| Crystal | Symmetry | System | Method | Result |
|---|---|---|---|---|
| Mn2PdFe9 | P4/mmm | - | vdW-DF2 | DOS within ~0.4 eV of E_F 1.286 states/eV per atom; spin polarization around the Fermi energy 11.70 %; maximum site-projected spin moment 2.280 Bohr magnetons |
| AlSH | P1, no. 1 | with the lattice vectors of GaSH | r2SCAN+D3(BJ) | calculated E_gap 2.26 eV |